Calculated properties

MgZnSn2As4 [I-4] was studied in hybrid DFT (HSE06), where its theoretical bandgap energy equals 0.92 eV.

Within PBEsol, harmonic, ScZr3N [Pm-3m] is found to have a lowest non-acoustic phonon frequency at Γ using the PBEsol functional (negative values denote imaginary modes) of 150 cm-1, a PBEsol maximum zone-center phonon frequency without the nonanalytic term of 496 cm-1, a lowest cell-doubling zone-boundary phonon frequency from PBEsol (imaginary frequencies given as negative) of -35 cm-1, a PBEsol frequency of the most unstable phonon mode (negative, or 0 if no mode is unstable) of -35 cm-1 and a highest phonon frequency calculated with PBEsol of 516 cm-1.